Simulation summary

| crystal | space group | functional | bulk modulus [GPa] |
|---|---|---|---|
| FrRb4H5 | Immm | GGA-PBEsol | 12 |
| KCuH2 | I-42d | AM05 | 32 |
| Mn4Ga4Al3In | Imm2 | MACE-MPA-0 (machine-learned potential) | 80 |
| La4Co2SiGe3 | Cm | PET-OMat-S (machine-learned potential) | 70 |
| AgAlS2 | P3m1 | PET-OMAD-S (machine-learned potential) | 85 |
| V3Si2 | P4/mbm | PET-MAD-S 1.6 (machine-learned potential) | 177 |
| Sn4Cd3HgS8 | P-3m1 | PET-OMat-S (machine-learned potential) | 18 |
| CoPtAl2 | P4/mmm | GGA-PBEsol | 199 |
| PtCu3 | Fmmm | MACE-MPA-0 (machine-learned potential) | 156 |
| ScZr3In3 | P63/m | GGA-PBEsol | 89 |
| Sr2NiSbO6 | Fm-3m | r²SCAN | 168 |
| SrMgZn2Si2 | P-3m1 | GGA-PBEsol | 59 |
| Pd6AuSb2 | C2/m | PET-OMat-S (machine-learned potential) | 94 |
| Co2Ir3Al5 | C2/m | MACE-MPA-0 (machine-learned potential) | 223 |
| Pt3AgCu8 | C2/m | PET-OMat-S (machine-learned potential) | 162 |
| MgRh3B | Pm-3m | GGA-PBEsol | 198 |
| LaCN2F | P21/m | r²SCAN | 93 |
| V2MoMn | Pmma | PET-OMat-S (machine-learned potential) | 217 |
| Ti4Cu5Ag | Cmmm | PET-OMat-S (machine-learned potential) | 123 |
| NbZnGa | P4/nmm | GGA-PBEsol | 150 |
| LaYMg4Cd2 | P4/mmm | r²SCAN | 45 |
| Mg2Sc2Ag3Zn | P-4m2 | PET-MAD-S 1.6 (machine-learned potential) | 67 |
| Co5Al3Ga3 | Imm2 | MACE-MPA-0 (machine-learned potential) | 161 |
| Ga4B2N4AsP | Cm | SevenNet-0 (machine-learned potential) | 105 |